First-principles data

## hexagonal lanthanum(III) oxide in P-3m1, complex formed by germanium substituting for lanthanum and nitrogen substituting for oxygen, charge +1, spin 1/2, on the O site with 4 La at a mean 2.39 Å, about C1 symmetry, nucleus: La with 6 O at 2.36 to 2.69 Å and 1 N at 2.73 Å, 2.73 Å from the atom with the most spin
PBEsol on HSE06 geometries results
remark: this charge is never the stable one; the isotropic part lacks core polarization
isotropic HFCC for lanthanum-139: 24.1 MHz
anisotropic ¹³⁹La hyperfine coupling constant b (A∥ = a + 2b): 16.1 MHz